Calculated properties

CaSO4(100)/Ge2As2Te5(0001) heterojunction
functional: r2SCAN+rVV10 with HSE06 band edges
valence offset (film less substrate): -4.00 eV
conduction offset (film less substrate): 3.77 eV

Ge–SiGe (Ge fraction 0.8125) heterointerface on a (001) Si0.75Ge0.25 substrate
functional: HSE06+SOC
electron barrier from the first layer into the second: -0.0936 eV
hole barrier from the first layer into the second: 0.202 eV
theoretical first layer's gap: 0.583 eV
theoretical second layer's gap: 0.692 eV